Calculated properties

* ZnIn2GeN4 in Pc: r2SCAN meta-GGA density 6.59 g/cm³, energy above competing phases 16 meV/atom, cohesive energy 3.85 eV/atom
* Ba2PdGe3 in P6/mmm, No. 191: r2SCAN meta-GGA volume 27.2 Å³/atom
* Ba3Bi2O in Cmcm, No. 63, (111) surface plane: r2SCAN+rVV10 surface energy 0.51 J/m2
* Li2MgO2 in P42/nmc, No. 137, (203) surface plane: r2SCAN meta-GGA surface energy 1.04 J/m2
* TiMoSe in P4/nmm, No. 129: rev-vdW-DF2 magnetic moment 0.00 μB/atom
* defect chalcopyrite ZnAl2Te4: r2SCAN+rVV10 formation energy -0.55 eV/atom
* Rb2K2Bi2Si2O7(CO3)2 in C2, No. 5: r2SCAN meta-GGA (remark: or more) hole mass in the heaviest direction 50 mₑ
* NaYSiO4 in Pnma, No. 62, (001) surface plane: r2SCAN meta-GGA surface energy 1.01 J/m2
* BaZrRuGeO in P4/nmm, No. 129: r2SCAN meta-GGA density 7.21 g/cm³, cohesive energy 5.65 eV/atom, states at Fermi level 0.338 per eV per atom
* Cu2S in P-31c, (2-1-12) surface: r2SCAN meta-GGA (remark: perhaps lowered by a distortion) surface energy 0.09 J/m2
* ordered Hg0.25Cd0.75In2Se4 in P-4m2, No. 115: DD-r2SCANH with spin-orbit coupling calculated band gap 1.10 eV
* ordered Mg1.5Hg0.5OF2 in Cmcm, No. 63: HSE06 hybrid DFT magnetic moment 0.00 μB/atom
* NaFeTiO4 in Pmc21, No. 26: r2SCAN+U volume 10.4 Å³/atom
* Lu5CdSc5SiO18 in Pc, (010) surface: r2SCAN meta-GGA surface energy 1.18 J/m2
* alpha-Li2Te2O5: r2SCAN meta-GGA density 4.54 g/cm³, energy above competing phases -4 meV/atom, cohesive energy 3.97 eV/atom
* PbCu4Au3O12 in Cmmm, No. 65: r2SCAN meta-GGA formation energy -0.49 eV/atom
* CsNaMnAs2O6 in P21/c, No. 14, neutral O monovacancy, O-rich chemical potentials: r2SCAN+U formation energy 2.43 eV
* BaTa2Se4 in Pbcm, No. 57: HSE06 hybrid DFT calculated band gap 0.94 eV
* ZrNi4Sb2 in P42/mnm, No. 136, (110) surface plane, NM calculation: DFT-LDA work function 4.60 eV
* NiVO3 in Cmcm: r2SCAN meta-GGA volume 13.5 Å³/atom
* Al4W5ReN12 in Amm2, No. 38, rich: N: r2SCAN meta-GGA surface energy of the lowest termination of the easiest face at the N-rich limit 1.37 J/m², work function of the lowest termination of the easiest face at the N-rich limit 4.77 eV
* ErCoSi in Pnma, No. 62: r2SCAN meta-GGA (remark: 4f moments left out) largest atomic moment 0.96 μB, magnetisation 0.00 T, size of the spin polarisation at Fermi level 0.00 %, lead of parallel spins over the best other order -26.6 meV per magnetic atom
* KNbTe2 in Cm, No. 8: r2SCAN+rVV10 formation energy -0.77 eV/atom
* Mn2Rh2Sb in P-3m1, No. 164: r2SCAN meta-GGA largest atomic moment 4.11 μB, magnetisation 0.00 T, size of the spin polarisation at Fermi level 0.00 %, lead of parallel spins over the best other order -66 meV per magnetic atom